Simulation summary

Within DFT-r2SCAN, Ir substituting for Pt in PtNiAl3 (space group P3m1) (1 in 6) is found to have a ΔE_sub of 0.35 eV. Sn_As (site 3 of 4) in Ga4Al3As4Sb3 (space group P1) (on 1 of 8 sublattice sites) was studied in PET-MAD-S 1.6+D3(BJ) (machine-learned potential), where its ΔE_sub equals 1.55 eV. Within DFT-PBEsol, Zn_Au in Au2AgIn2Sn (space group P-4m2) (on 1 of 8 sublattice sites) is found to have a ΔE_sub of 0.57 eV. Within SevenNet-0 (machine-learned potential), N_O (4-fold site) in Ag2In2GeO6 (space group C2/m) (on 1 of 18 sublattice sites) is found to have a ΔE_sub of 3.55 eV. Hf_Sc (12-fold site) in Sc5Pd2Au (space group I4/mcm) (on 1 of 20 sublattice sites) was studied in r²SCAN-L (remark: doubtful: it includes the strain energy of another functional's geometry), where its ΔE_sub equals 0.56 eV. Within TM, Nb_V in VAu3 (space group Pmmn) (on 1 of 8 sublattice sites) (remark: doubtful: it includes the strain energy of another functional's geometry) is found to have a ΔE_sub of -0.28 eV. Vanadium incorporated on the Nb sublattice (6-fold site) in Ba5Nb4O15 (space group P-3m1) (on 1 of 4 sublattice sites) was studied in DFT-r2SCAN, where its ΔE_sub equals 2.10 eV. Mo_Mg in zinc-blende MgSe (on 1 of 27 sublattice sites) was studied in DFT-PBEsol, where its ΔE_sub equals 5.08 eV.